{"compound": "InGaZnO4 (amorphous, low density, 5.53 g/cm³)", "system": "Ga atom (bonded to 5 O; to 4 O without the defect; 2.38 Å from the defect) at interstitial H (charge -1; as a hydroxyl; nearest metals Ga at 2.4 Å, In at 2.8 Å, In at 2.8 Å, Ga at 2.9 Å and Zn at 2.9 Å)", "method": "r²SCAN", "remark": "such values missed their lab check; a learned potential made the glass; it may ionize in a larger cell; metals trap two of the electrons, and in HSE06 such forms are almost never as stable as charge +1; includes a lasting rearrangement of the glass", "C_Q(⁷¹Ga) [MHz]": 21.1, "asymmetry parameter η of the electric field gradient tensor": 0.15}